Calculations on the reaction [C4H9S]* + Ru(PhEt)(Et-chd) → [C4H9S]Ru(PhEt)* + Et-chd (Ru(PhEt)(Et-chd) = (1-ethyl-1,4-cyclohexadiene)(ethylbenzene)ruthenium) at a full inhibitor layer of butanethiol (bound by BuSH → C4H9S* + ½ H2; 6.1 per nm²) on bare Cu(111) (1.48 nm² cell, gas at 10 Pa) with transition-state theory on rev-vdW-DF2//r2SCAN+rVV10 (remark: not checked against measurements; from a constrained structure, not a true saddle; its electronic state is in doubt; with estimated vibrations) yield a log k (base 10, k in s⁻¹) for the surface reaction from the adsorbed state at 250 °C of -60.7.